Calculated properties

Ba<sub>4</sub>Sr<sub>4</sub>SiGe<sub>3</sub> (P-43m, #215); HSE06; ΔH<sub>mix</sub> relative to BaSrSi (F-43m) and BaSrGe (F-43m) 0.063 meV/atom